optB88-vdW//r²SCAN+rVV10 gives the reaction N-H* + Ni(dmap)2 → N-Ni(dmap)* + Hdmap (Ni(dmap)2 = bis(1-dimethylamino-2-propoxo)nickel) on amorphous Si3N4 surface with 4.3 NH2 nm⁻² and 4.3 NH nm⁻² (lateral cell area: 2.33 nm²) (remark: not checked against measurements; its edge-sharing tetrahedra may be unusually reactive; one patch of a glass that a learned potential made; the slab has a lower form) a ΔEr for non-interacting reactants going to non-interacting products of 0.72 eV and a ΔE_rxn (separated reactants → separated products, surface annealed) of 0.54 eV.
rev-vdW-DF2//r²SCAN+rVV10 predicts that the reaction [C5H7O2]* + HfCp(OMe)3 → OMe* + [C5H7O2]Hf(C5H5)(OMe)2* (HfCp(OMe)3 = (cyclopentadienyl)trimethoxohafnium) at a full inhibitor layer of acetylacetone (enol) (bound by Hacac → C5H7O2* + ½ H2; 2.7 per nm²) on clean (111) facet of Cu (lateral cell area: 1.48 nm²) (remark: not checked against measurements; a product has no bond to the surface, and might desorb) has a ΔE_rxn (separated reactants → adsorbed products) of -0.82 eV.
optB88-vdW//r²SCAN+rVV10 predicts that the reaction SiC4H10* + SiC4H9* + H* → Si2C4H11* + C4H9* at a full inhibitor layer of butylsilane (bound by SiH3(nBu) → SiC4H10* + H2; 6.3 per nm²) on clean (0001) facet of Ru (lateral cell area: 1.57 nm²) (remark: r2SCAN+rVV10 missed its lab check on layers' densities and losses; the products may lie far above their lowest places) has an energy of reaction to the adsorbed products of 1.96 eV.
HSE06-D3(BJ)//r²SCAN+rVV10 predicts that the reaction O-[C6H11]* + MoCl5 → O-MoCl4* + [C6H11]Cl* at a full inhibitor layer of 3-hexyne (bound by hexyne + H* → C6H11*; 2.8 per nm²) on wurtzite CoO(0001) with 5.7 bridging OH per nm² (a model of cobalt's native oxide) (1.40 nm² cell) (remark: not checked against measurements; a product has no bond to the surface, and might desorb; a surface atom is drawn up, over an unknown barrier; other bonds change too) has a ΔE_rxn (separated reactants → adsorbed products) of -1.62 eV.